Simulation summary

At the sX-LDA level, Ag4Cd2Si2Se7S (Pm) (remark: doubtful: it includes the strain energy of another functional's geometry) shows a ΔH_mix relative to Ag2CdSiS4 (Pmn21) and Ag2CdSiSe4 (Pmn21) of -0.928 meV/atom.
At the AM05 level, Ag4Cd2Si2SeS7 (No. 6) (remark: doubtful: it includes the strain energy of another functional's geometry) shows a ΔH_mix relative to Ag2CdSiS4 (Pmn21) and Ag2CdSiSe4 (Pmn21) of 3.566 meV/atom.